compound; symmetry; theory; bulk modulus K [GPa]
CsHf6O11N; C2/c; r²SCAN; 44
hexagonal GaSiTe; P63mc, hexagonal; r2SCAN+D4; 32
triclinic Bi4RuNb11O36; P-1, triclinic; r²SCAN; 103
orthorhombic Sm(HSeO3)(SeO3)·2H2O; P212121, orthorhombic; r2SCAN+rVV10; 36
monoclinic CuAlTe2; P21/c, monoclinic; r2SCAN+rVV10; 55
tetragonal CaNiAs; I41md, tetragonal; r2SCAN+rVV10; 89
cubic AcNiO3; Pm-3m, cubic; r²SCAN; 190
hexagonal Pt2PbSn; P-6m2, hexagonal; GGA-PBEsol; 131
tetragonal AlGe2; I41/amd, tetragonal; r²SCAN; 63
monoclinic Ni4Al2Ti9O25; P21, monoclinic; r2SCAN+U; 187
monoclinic GeIrO4; P2/m, monoclinic; r²SCAN; 64
MoPo2O7; Pmn21; r2SCAN+rVV10; 33